Calculated properties

Task: estimate the PET-OMAD-S (machine-learned potential) result for LaCu2Si2 (I4/mmm).
Answer: formation energy from the elements -0.61 eV per atom

Q: What does PET-MAD-S 1.6 (machine-learned potential) give for monoclinic Cd2Al4Se5S3 (Cm)?
A: The formation energy from the elements is -1.01 eV per atom.